Computed values

| crystal | space group | case | method | result |
|---|---|---|---|---|
| orthorhombic ZnAlSbTe | Pmn21, No. 31 | - | DFT (r2SCAN) | ΔE_f -0.41 eV per atom |
| CdGaBO4 | I-4 | - | DFT (r2SCAN) | crystallographic density D_x 5.20 g/cm^3; decomposition energy (negative if stable) 9 meV per atom; cohesive energy 5.12 eV per atom |
| tetragonal Ca2MnF6 | I4/mmm, No. 139 | - | r²SCAN+U+rVV10 | net spin moment 0.00 μB/atom |
| InAlSe2 | I4/mcm | (310) surface | r²SCAN+rVV10 | γ_surf 0.38 J/m² |
| monoclinic Ca8PbZn7O16(100) surface | Cm, No. 8 | - | DFT (r2SCAN) | γ_surf 0.71 J/m² |
| rhombohedral Hf5N4(0001) surface | R-3m, No. 166 | - | DFT (r2SCAN) | workfunction 4.57 eV |
| tetragonal AgZn2AlS4 | I-42m, No. 121 | - | DFT (r2SCAN) | ionisation energy of a hydrogen-like donor 47.8 meV; a_B* of a hydrogen-like donor 18.2 angstrom; effective static dielectric constant seen by a point charge 8.3 |
| rhombohedral ordered ErGa0.5Al1.5(21-31) surface | R-3m, No. 166 | - | DFT (r2SCAN) | γ_surf 1.46 J/m² |
| tetragonal PbCu16B15Se32 | I-4, No. 82 | - | DFT (r2SCAN) | calculated band-gap energy 0.00 eV |
| Be2SnGeP4 | I-4 | - | hybrid DFT (HSE06) | hole Fermi surface complexity factor (HSE06) 1.2; hole mass m_h along the lowest-mass direction with the HSE06 hybrid functional 0.39 m₀; HSE06 hole effective mass along the heaviest direction 0.44 m₀; smallest HSE06 direct gap between the top two valence bands near the band edge 0.06 eV; assured hole Fermi surface complexity factor (HSE06) 1.2; assured HSE06 hole DOS effective mass 0.46 m₀ |
| ziesite (Cu2V2O7) | - | (11-1) slab | r²SCAN+U+rVV10 | γ_surf 0.73 J/m² |
| tetragonal Ta2Te | P4/nmm, No. 129 | - | vdW-DF-cx | atomic volume 21.1 Å^3/atom |
| monoclinic Li2HfWO6 | Pc, No. 7 | - | DFT (r2SCAN) | bulk modulus B 97 GPa |
| Zr5Pb3Te | P63/mcm | - | DFT (r2SCAN) | G 57 GPa; Young's modulus E 143 GPa |
| monoclinic CsOsRe2Se4Cl3 | Cc, No. 9 | - | r²SCAN+rVV10 | bulk modulus B 18 GPa |
| rhombohedral CaPbTe2 | R-3m, No. 166 | neutral Pb vacancy (V_Pb) | r²SCAN+rVV10 | total magnetic moment change ΔM upon vacancy formation 0.00 μB |